Computed values

r2SCAN+SOC predicts that hexagonal BiPSc2 [P6_3/mmc, #194] (+1% biaxial strain parallel to (11-20)) has an electronic DOS in a window of about ±0.2 eV centered on the Fermi energy of 0.484 states/eV per atom, an E(ε) − E(0) of 1.890 meV/atom and a mean in-plane normal stress in the tension-positive convention of 1.235 GPa.
MS2 gives orthorhombic Ca2Ni2Zn [Immm, #71] (-0.8% biaxial strain parallel to (100)) an electronic DOS in a window of about ±0.2 eV centered on the Fermi energy of 0.494 states/eV per atom.
DFT (r2SCAN) predicts that orthorhombic BiCoTe [Pmn2_1, #31] has an electronic DOS in a window of about ±0.2 eV centered on the Fermi energy of 0.388 states/eV per atom.
BLYP gives hexagonal Co2In3Ta3 [P-62m, #189] an electronic DOS in a window of about ±0.2 eV centered on the Fermi energy of 0.543 states/eV per atom, a spin polarization near E_F of -18.27 % and a largest atomic spin magnetic moment of 0.734 μ_B.
TASK predicts that trigonal Ag2CoInPd [P3m1, #156] (+0.8% biaxial strain parallel to (0001)) has an electronic DOS in a window of about ±0.2 eV centered on the Fermi energy of 0.488 states/eV per atom, a spin polarization near E_F of -30.83 % and a largest atomic spin magnetic moment of 2.203 μ_B.
hybrid DFT (HSE06) gives cubic RhSn2 [Fm-3m, #225] an electronic DOS in a window of about ±0.2 eV centered on the Fermi energy of 0.316 states/eV per atom, an average v_F of 9.900 10⁵ m/s, an arithmetic mean of the Voigt and Reuss shear moduli of 34.44 GPa, a Hill Young's modulus E_H of 94.16 GPa, an elastic constant C11 of 168.7 GPa and an elastic constant C12 of 92.42 GPa.
LAK gives Hg2SnGeSb4 [I-4] an electronic DOS in a window of about ±0.2 eV centered on the Fermi energy of 0.028 states/eV per atom.
HISS gives tetragonal Au2RhZr [P4/mmm, #123] an electronic DOS in a window of about ±0.2 eV centered on the Fermi energy of 0.672 states/eV per atom and an average v_F of 3.368 10⁵ m/s.
DFT (r2SCAN) gives tetragonal ordered W1.5Mo1.5Ru [P-4m2, #115] an electronic DOS in a window of about ±0.2 eV centered on the Fermi energy of 1.008 states/eV per atom.
DFT (r2SCAN) gives hcp Al [P63/mmc] (-1.6% uniaxial strain along [0001]) an electronic DOS in a window of about ±0.2 eV centered on the Fermi energy of 0.383 states/eV per atom, an average v_F of 15.31 10⁵ m/s and a σ (uniaxial, tension positive) of -2.610 GPa.
r2SCAN+SOC gives cubic Cu6IrSc [Fm-3m, #225] an electronic DOS in a window of about ±0.2 eV centered on the Fermi energy of 0.433 states/eV per atom.
optB88-vdW gives trigonal Se4Te2Zr3 [P-3m1, #164] an electronic DOS in a window of about ±0.2 eV centered on the Fermi energy of 0.225 states/eV per atom.
HISS predicts that cubic Mo2Ta [Fd-3m, #227] has an electronic DOS in a window of about ±0.2 eV centered on the Fermi energy of 0.535 states/eV per atom, an arithmetic mean of the Voigt and Reuss shear moduli of 72.79 GPa, a Hill Young's modulus E_H of 200.4 GPa, an elastic constant C11 of 331.6 GPa, an elastic constant C12 of 239.1 GPa and an elastic constant C44 of 98.61 GPa.
hybrid DFT (HSE06) gives LiIn5 [P4/mmm] (remark: doubtful: it relaxed to a cell whose proportions differ from the given one's by over 8%) an electronic DOS in a window of about ±0.2 eV centered on the Fermi energy of 0.330 states/eV per atom.
DFT (r2SCAN) gives Hf2Co [I4/mcm] an electronic DOS in a window of about ±0.2 eV centered on the Fermi energy of 0.945 states/eV per atom.
hybrid DFT (HSE06) predicts that tetragonal ordered CuIn0.5Ga0.5 [P4/mmm, #123] has an electronic DOS in a window of about ±0.2 eV centered on the Fermi energy of 0.270 states/eV per atom.